With r2SCAN+rVV10, we obtain for Cs2CeSnS4 [P2/m] a d_NN(Ce–S) of 2.71 Å, a d_NN(Sn–S) of 2.88 Å and a d_NN(Cs–S) of 3.43 Å.
With r²SCAN, we obtain for Nb₃Ru [Fm3̄m] a minimum Nb–Nb interatomic distance of 2.78 Å and a d_NN(Nb–Ru) of 2.78 Å.
Calculations on Zr3GeC [Cmcm] with r²SCAN yield a d_NN(Zr–C) of 2.30 Å and a d_NN(Zr–Ge) of 2.79 Å.
Calculations on Zn₂AsPO₇ [Cm] with r²SCAN yield a d_NN(P–O) of 1.51 Å, a d_NN(As–O) of 1.67 Å and a d_NN(Zn–O) of 1.98 Å.
With r2SCAN+rVV10, we obtain for AgCN₄H₄ [P1̄] a d_NN(N–H) of 1.02 Å, a d_NN(C–H) of 1.09 Å, a minimum N–N interatomic distance of 1.17 Å and a d_NN(Ag–N) of 2.22 Å.
With r²SCAN, we obtain for ScIn₂NpO₈ [Cmmm] a d_NN(Np–O) of 2.00 Å, a d_NN(Sc–O) of 2.03 Å and a d_NN(In–O) of 2.10 Å.
Calculations on Nb2FeB2 [P4/mbm] with r²SCAN yield a minimum B–B interatomic distance of 1.80 Å, a d_NN(Nb–B) of 2.40 Å and a d_NN(Fe–B) of 2.41 Å.
With r²SCAN, we obtain for Y₄PtSeS₂ [P2/m] a d_NN(Y–S) of 2.78 Å, a d_NN(Y–Pt) of 2.79 Å and a d_NN(Y–Se) of 2.89 Å.
Calculations on La2MgAu4Sn3 [P-4m2] with r²SCAN yield a d_NN(Au–Sn) of 2.65 Å, a d_NN(Mg–Au) of 2.74 Å and a d_NN(La–Sn) of 3.43 Å.
Calculations on Mn₂Pt₃Cu [Pmmm] with r²SCAN yield a d_NN(Mn–Pt) of 2.68 Å and a d_NN(Pt–Cu) of 2.68 Å.
Calculations on Zr3Au2Zn9 [Immm] with r²SCAN yield a minimum Zn–Zn interatomic distance of 2.37 Å, a d_NN(Au–Zn) of 2.57 Å and a d_NN(Zr–Zn) of 2.91 Å.
With r²SCAN, we obtain for Ta₄CuGaC₂ [P6̄m2] a d_NN(Ta–C) of 2.16 Å, a d_NN(Ta–Cu) of 2.72 Å and a d_NN(Ta–Ga) of 2.81 Å.